Calculated properties

Q: What does LDA give for Ca2Zn4AlGa3 [C222]?
A: The formation enthalpy is -0.36 eV per atom.

Q: What does r2SCAN-L give for Si6VWZr [Fmm2, orthorhombic] (remark: doubtful: it includes the strain energy of another functional's geometry)?
A: The formation enthalpy is -0.18 eV per atom.

Q: What does HSE06 give for GeKMg3P4Rb [P2, monoclinic] (ε_[001] = -1.2%, uniaxial) (remark: without LO-TO splitting)?
A: The highest optical phonon frequency at Γ is 380 1/cm.

Q: What does PET-OMat-S (machine-learned potential) give for NSnTi2 [R3m, rhombohedral]?
A: The lowest zone-centre optic mode frequency (negative when imaginary) is 108.0 1/cm.